Simulation summary

* the second transition state in the aqueous cleavage of the Si-C bond of Si(OSiH3)2(OH)-CH3 (a cluster model of a low-k organosilicate) by two HF, 3 further explicit waters, etchant at 1 mol/L, its parts already together, associative path; at this point: Si-C breaks and 2 H transfers: B3LYP-D4/C-PCM Si-C bond distance (bond to the leaving group) 2.060 Å, magnitude of the imaginary wavenumber 1034 cm^-1
* unmodified rhodium (111), ordered monolayer of the thiol C2H6S (R-SH → RS* + ½ H2, R = ethyl), molecular coverage 5.36 nm⁻², 1 per periodic cell: BEEF-vdW on rev-vdW-DF2 geometries (remark: this kind of calculation missed its lab check; such changes were mostly too negative) work function shift relative to the uncoated surface -1.65 eV
* fivefold site of FeF₃(011̄2), reaction Fe(acac)2* + F* + Hacac(g) → Fe(acac)3* + HF(g) at a top Fe atom (originally bonded to 5 F), periodic surface cell, 1.33 nm² in area: r²SCAN+rVV10 (remark: not checked against measurements; a state may be metastable; crowded by its periodic images) ΔE_uptake of the ligand 0.96 eV
* a free-standing (101) film of 6 cation layers cut from tetragonal (P42/nmc) ZrO2, indexed on a 3.6 × 3.6 × 5.2 Å cell, 1×2 cell, bare, doped with 1 Si for Zr per 91 Å² cell, dopants in the second cation layer: r²SCAN+rVV10 (remark: not checked against measurements) average ECN of Si 4.0, mean silicon bond length ⟨d⟩ 1.676 Å, mean QTAIM charge of Si 3.20 e, average change in host bond vectors far from the dopant sites 0.04 Å
* amorphous mixed oxide of indium, gallium and zinc in the atomic proportions 2:1:1, O atom (bonded to 2 In and 1 Zn; 2.67 Å from the defect) at an O vacancy with one H 2.3 Å away (charge -1; as H on metal; the missing O was bonded to 1 In, 1 Ga and 1 Zn; the metals nearest to the vacant site are Ga at 1.6 Å, In at 1.8 Å, Zn at 2.6 Å, Zn at 2.9 Å and Ga at 3.4 Å): LAK on r²SCAN geometries (remark: such values missed their lab check; a learned potential made the glass; metals trap two of the electrons, and in HSE06 such forms are almost never as stable as charge +1) C_Q(¹⁷O) 2.90 MHz
* α-cristobalite SiO2(101) with 4.9 single silanols per nm², band of the O-H stretch of hydrogen-bonded OH bonded to Ge (mixed with the O-H stretch of hydrogen-bonded OH bonded to Si; the lower in wavenumber of 2 such; one mode per cell) at the reacting site before the step Ge-O-H* + HfCl4 → Ge-O-HfCl3* + HCl (earlier: GeCl4 binds at O-H and loses Cl as HCl, then H2O replaces the grafted group's Cl with OH, releasing HCl (three times)), 1.6 nm² cell: DFT-PBEsol (remark: such values missed their lab check in r2SCAN+rVV10) band position (harmonic approximation) 3005 cm^-1
* diamond(111), with one F on each top C atom, etch step (*C)3CF + F(g) → (*C)2CF2 + *C• (F• breaking the C-C back bond), 0.88 nm² cell: HSE06-D3(BJ)//r²SCAN+rVV10 with a CCSD(T) cluster correction (remark: this method missed its lab check on barriers; semilocal DFT tends to lower or remove radicals' barriers) activation barrier relative to the adsorbed state 6.33 eV, transition-state energy relative to the separated reactants 6.31 eV
* amorphous mixed oxide of indium, gallium and zinc in the atomic proportions 1:3:6, O atom (bonded to 1 Ga and 2 Zn at 1.84 to 1.98 Å), defect-free, melt-quenched sample 8: HSE06 on r²SCAN geometries (remark: such values missed their lab check; a learned potential made the glass; the sign means little, as η is near 1) C_Q(¹⁷O) -4.62 MHz